[DFT-r2SCAN] amorphous indium zinc oxide with an atomic In:Zn ratio of 1:1, O atom (bonded to 2 In and 2 Zn; 3.02 Å from the defect) at an O vacancy with one H 4.2 Å away (charge +1; as H on metal; the missing O was bonded to 3 In and 1 Zn; the metals nearest to the vacant site are In at 2.0 Å, In at 2.3 Å, In at 2.5 Å, Zn at 2.6 Å and Zn at 2.6 Å) (remark: not checked against measurements; a learned potential made the glass; without the cell's charged background, about 0.2 eV higher per unit of positive charge; with the core hole its sign may differ): initial-state ΔBE(O 1s) vs. the O mean in the defect-free film = 0.05 eV, initial-state O 1s core-level binding energy shift relative to the same atom in the defect-free structure = 0.20 eV
[DFT-r2SCAN] amorphous gallium zinc oxide with an atomic Ga:Zn ratio of 5:1, O atom (bonded to 2 Ga and 1 Zn; 3.06 Å from the defect) at interstitial H (charge +1; as a hydroxyl; nearest metals Ga at 2.4 Å, Ga at 2.5 Å, Ga at 2.7 Å, Ga at 3.1 Å and Ga at 3.4 Å) (remark: not checked against measurements; a learned potential made the glass; includes a lasting rearrangement of the glass; without the cell's charged background, about 0.2 eV higher per unit of positive charge; with the core hole its sign may differ): initial-state ΔBE(O 1s) vs. the O mean in the defect-free film = 0.26 eV, initial-state O 1s core-level binding energy shift relative to the same atom in the defect-free structure = -0.01 eV
[DFT-r2SCAN] non-crystalline In–Ga–Zn oxide with [In]:[Ga]:[Zn] = 3:1:2, O atom (bonded to 1 In and 2 Ga; 2.80 Å from the defect) at an O vacancy holding two H (charge 0; as two H on metals; the missing O was bonded to 2 In, 1 Ga and 1 Zn; nearest metals In at 2.0 Å, In at 2.2 Å, Ga at 2.3 Å, Zn at 2.8 Å and Ga at 3.3 Å) (remark: not checked against measurements; a learned potential made the glass; includes a lasting rearrangement of the glass; with the core hole its sign may differ): initial-state ΔBE(O 1s) vs. the O mean in the defect-free film = 0.25 eV, initial-state O 1s core-level binding energy shift relative to the same atom in the defect-free structure = 0.20 eV
[DFT-r2SCAN] amorphous Ga-Zn oxide (Ga:Zn = 2:1), O atom (neighbours Ga at 1.85 Å (which has 5 O), Zn at 1.88 Å (4 O), Zn at 1.95 Å (4 O)), defect-free, quenched sample 7 (remark: not checked against measurements; a learned potential made the glass): initial-state ΔBE(O 1s) vs. the O mean in the defect-free film = -0.72 eV